DFT results

1. Cr₂WMoN₄ (No. 156): DFT-PBE D(E) averaged from about 0.4 eV below to about 0.4 eV above EF 0.595 states/eV per atom
2. RuIrSi₄ (No. 123), Fe substituting for Ru, 1-in-4 replacement: DFT-PBE D(E) averaged from about 0.4 eV below to about 0.4 eV above EF 0.541 states/eV per atom
3. Na2LiRh3O6 (C2/m), (010) surface, 9.4 Å film: DFT-PBE E_surf 1.6 J/m2
4. Li₆Ta₂NbO₆ (No. 162): DFT-PBE (remark: doubtful: it includes the strain energy of another functional's geometry) E_f -1.7 eV/atom
5. L12 NiPd₃: PET-OMat-S (machine-learned potential) average volume per atom 14 Å³ per atom
6. ordered Ga₀.₅Al₀.₅N(110) (No. 123), 8.3-Å-thick slab: rSCAN (remark: doubtful: it includes the strain energy of another functional's geometry) E_surf 1.3 J/m2
7. Y₉Sc₂InN₁₂ (No. 12): PET-OMAD-S (machine-learned potential) bulk modulus B 169 GPa
8. NaCrSe2 (R-3m), (11-20) surface, 5.6 Å film: DFT-PBE maximum local spin moment 3.656 μ_B
9. Si (I41/amd), under +1% of biaxial strain in the (001) plane: DFT-HSE06 calculated largest Eg near the Fermi energy 1.033 eV, calculated gap between the highest occupied and lowest unoccupied levels 1.033 eV; vs experiment: unstrained Si (Fd-3m): band gap = 1.1 eV (bulk)
10. FeNiB₂ (No. 31): DFT-PBEsol average volume per atom 8 Å³ per atom
11. Zn3SSeTe (P3m1), Sb substituting for Se (site 1 of 2), 1 in 6: HSEsol calculated largest Eg near the Fermi energy 1.281 eV, calculated gap between the highest occupied and lowest unoccupied levels 0.000 eV
12. Fe₂CoNi(001) (No. 63), 4.1-Å-thick slab: DFT-PBE D(E) averaged from about 0.2 eV below to about 0.2 eV above EF 0.865 states/eV per atom, spin polarisation near the Fermi level -53.89 %, maximum local spin moment 2.909 μ_B
13. ordered Sn₀.₅Ge₀.₂₅Si₀.₂₅(112̄0) (No. 160), 8.6 Å thick hydrogen-passivated film: DFT-PBEsol film thickness t between the outermost non-hydrogen atom centers 6.401 Å, closest contact distance among atoms other than hydrogen 2.389 Å
14. SnO (Pmn21), sheet, 3 layers: PBE+D3(BJ) ionization potential 5.0 eV; vs experiment: SnO (P4/nmm): ionisation energy = 4.65 eV (film, p-type, measured in air, photoelectron spectroscopy in air)
15. Ag₂F(101̄0) (No. 164), 10.0-Å-thick slab: DFT (LDA) vacuum work function 5.2 eV
16. Hf₂SnSiO₈ (No. 119), Ga substituting for Si, 1-in-4 replacement: DFT-PBEsol total spin moment per cell 0.939 μ_B, maximum local spin moment 0.101 μ_B
17. In2PAs (P-4m2), neutral As vacancy, 32-atom cell, from the pure elements: DFT-PBE defect formation enthalpy ΔHf 2.3 eV
18. Mg₆O₅S (No. 10), neutral Mg vacancy (site 2 of 4), 24-site supercell: PBE+D3 (remark: doubtful: the moment doesn't fit the electron count, so bands are partly filled on this k-mesh) total spin moment per cell 0.876 μ_B, maximum local spin moment 0.357 μ_B
19. Ga4SSe3 (Cm): PBE+D3(BJ) E_f -0.6 eV/atom
20. ordered Cd₀.₅Zn₀.₅S(112̄0) (No. 160), 9.9-Å-thick slab: DFT-r2SCAN average nearest-neighbor distance 2.351 Å, extent of the slab's atomic coordinates along the surface normal 8.548 Å, shortest interatomic distance 2.257 Å
21. antifluorite Li₂S, neutral H interstitial, 48-site supercell: HSE06@PBE calculated largest Eg near the Fermi energy 1.958 eV, calculated gap between the highest occupied and lowest unoccupied levels 1.958 eV, total spin moment per cell 1 μ_B
22. orthorhombic Cu₂GeSe₃(100), 7.9-Å-thick slab: DFT-PBEsol vacuum work function 5.1 eV
23. AuI (No. 138), 2D sheet, 2 monolayers: r²SCAN+rVV10 ionization potential 5.1 eV
24. alpha-CdSO₄(100), 6.5-Å-thick slab: r²SCANh+D4 ionization potential 8.6 eV
25. ordered TiSe₀.₅S₀.₅ (No. 25), P substituting for S, (010) biaxial strain ε = +1.2% (a {11-20} plane of the underlying hexagonal structure), substituted fraction 1/8: GFN1-xTB (tight binding) (remark: doubtful: it relaxed to a cell whose proportions differ from the given one's by over 8%) D(E) averaged from about 0.4 eV below to about 0.4 eV above EF 2.764 states/eV per atom
26. TiS₂ (No. 164), 2D sheet, 5 monolayers: PBE+D3(BJ) vacuum work function 5.8 eV
27. HfZrS4 (C2/m): optB88-vdW calculated band gap Eg 0.8 eV
28. Zr₃VN₄ (No. 65): DFT-HSE06 maximum local spin moment 1.833 μ_B
29. PtPdAuIn (Pmm2), (110) surface, 7.1 Å film: DFT-PBE vacuum work function 4.8 eV
30. PbWO₄ (No. 15), neutral W on the Pb site, 24-atom cell, chemical potentials of the pure elements: DFT-PBEsol (remark: doubtful: it includes the strain energy of another functional's geometry) defect formation enthalpy ΔHf 3.9 eV
31. Mg2ZnO3 (P21/m), neutral Zn vacancy, 24-atom cell: optB88-vdW total spin moment per cell 1.995 μ_B, maximum local spin moment 0.246 μ_B
32. Al (No. 139): DFT-PBEsol D(E) averaged from about 0.4 eV below to about 0.4 eV above EF 0.391 states/eV per atom